{"compound": "Mo2CoB2", "system": "(100) film, about 11 Å thick, with Ni for the outermost Co", "method": "PBEsol", "average nearest-neighbor distance [Å]": 2.051, "thickness d from the bottommost to the topmost atom [Å]": 9.403, "minimum distance d_min from a substitution site to any atom in the rest of the slab [Å]": 2.019}
{"compound": "(110)-oriented Ir3Rh5 surface", "space_group": "#123", "system": "5.7 Å film", "method": "r2SCAN", "average nearest-neighbor distance [Å]": 2.627, "extent of the slab's atomic coordinates along the surface normal [Å]": 3.695, "min. internuclear distance [Å]": 2.617}
{"compound": "BrRhTe", "space_group": "#11", "system": "freestanding sheet, 2 layers", "method": "HSE06+D3", "average nearest-neighbor distance [Å]": 2.549, "thickness d from the bottommost to the topmost atom [Å]": 12.37, "average layer-to-layer distance [Å]": 7.434}
{"compound": "(010)-oriented PSc3 surface", "space_group": "#62", "system": "8.3 Å film", "method": "r2SCAN", "average nearest-neighbor distance [Å]": 2.626, "extent of the slab's atomic coordinates along the surface normal [Å]": 7.233, "min. internuclear distance [Å]": 2.604}